We ran r2SCAN+rVV10 on triclinic Sn3NbTe5 (P1) and found that its formation energy is -0.35 eV per atom.
We ran r2SCAN+rVV10 on CoGaSb2 (Cmcm) and found that its formation energy is 0.21 eV per atom.
We ran r2SCAN+U on cubic Bi3Mn3O11 (Pn-3) and found that its formation energy is -1.64 eV per atom.
When hexagonal Mo3As5 (P-6m2) is calculated with r2SCAN+rVV10, the formation energy is -0.08 eV per atom.
We ran r²SCAN on AcNbO4 (I41/a) and found that its formation energy is -3.42 eV per atom.
When monoclinic Mg2Fe2Se5 (C2/m) is calculated with r2SCAN+rVV10, the formation energy is -0.74 eV per atom.
We ran r2SCAN+U on orthorhombic Ni3ZrO5 (Cmcm) and found that its formation energy is -2.03 eV per atom.
When orthorhombic Al2SeF4 (Cmcm) is calculated with r2SCAN+rVV10, the formation energy is -3.12 eV per atom.
We ran r²SCAN on monoclinic NbGa3B2 (P2/c) and found that its formation energy is -0.31 eV per atom.
When rhombohedral Ba2NiSeO6 (R-3m) is calculated with r2SCAN+U, the formation energy is -1.98 eV per atom.
When orthorhombic LiRuGe (Cmcm) is calculated with r²SCAN, the formation energy is -0.32 eV per atom.
We ran r2SCAN+rVV10 on monoclinic Cu2HgBeO5 (P21/m) and found that its formation energy is -0.95 eV per atom.
When hexagonal sodium zinc arsenate (P63) is calculated with HSE, the formation energy is -1.62 eV per atom.
When trigonal CsTl2Fe3O6 (P321) is calculated with r2SCAN+rVV10, the formation energy is -1.51 eV per atom.
When monoclinic Pt2ScInTe5 (C2/m) (no spin) is calculated with r2SCAN+rVV10, the formation energy is -0.65 eV per atom.
We ran r2SCAN+rVV10 on SmBe2ScS5 (Cm) and found that its formation energy is -1.79 eV per atom.
We ran r²SCAN on Os3IrB4 (P-6m2) (no spin) and found that its formation energy is -0.23 eV per atom.
We ran r2SCAN+U on trigonal Ag2HfV2O8 (P-3) (no spin) and found that its formation energy is -2.22 eV per atom.
When trigonal Sr3WCr2MnCu2 (P-3m1) (no spin) is calculated with r²SCAN, the formation energy is 0.18 eV per atom.
We ran r2SCAN+rVV10 on triclinic Ag2MnSe3S (P1) and found that its formation energy is -0.36 eV per atom.
When orthorhombic CuGaMoO5 (Pbcn) is calculated with r²SCAN, the formation energy is -1.76 eV per atom.
When WN2 (P-6m2) (no spin) is calculated with r²SCAN, the formation energy is -0.36 eV per atom.
When TiTa7Fe4Ir6Sn8 (P-4m2) is calculated with r²SCAN, the formation energy is -0.42 eV per atom.
When monoclinic AuGaHfO3 (C2/c) is calculated with r²SCAN, the formation energy is -2.41 eV per atom.